When Y5PS4 in I4/m is calculated with DFT (r2SCAN), the distance between the nearest yttrium and phosphorus atoms is 2.74 Å and the distance between the nearest yttrium and sulfur atoms is 2.78 Å.